GePt₂ (Pnma)
functional: DFT-r2SCAN
theoretical band gap: 0.00 eV

AlAsGa₃P₃ (Amm2)
functional: GFN1-xTB (tight binding)
volume: 22.4 Å³/atom

Fe2Co3Ni3 (P4mm), +4.5% biaxial strain in the (110) plane
functional: EAM (force field)
energy relative to the unstrained cell: 38.13 meV/atom
mean in-plane stress, positive in tension: 11.10 GPa

Cd₄PbSe₅ (Imm2), (010) plane strained biaxially by +1.5%, remaining dimensions unchanged
functional: PET-OMAD-S (machine-learned potential)
energy relative to the unstrained cell: 3.882 meV/atom
mean in-plane stress, positive in tension: 1.347 GPa